Simulation summary

With SevenNet-l3i5 (machine-learned potential), we obtain for Ta3VO10 (Pm, no. 6) (under biaxial strain of +1.6% in the (001) plane) a mean atomic volume of 14 Å3/atom.